Computed values

Q: What does DFT-PBEsol give for ZnCdV₂O₇ (C2, #5)?
A: The θ_D from elastic constants is 328.3 K.